compound; method; relaxation energy for the first trapped electron [eV]; effective correlation energy U [eV]; binding energy E_b [eV]
threefold vacancy beside Sn in HfO2 at Δμ(O) = −3 eV; VASP (PBEsol, Makov-Payne); 1.35; -0.512; 0.393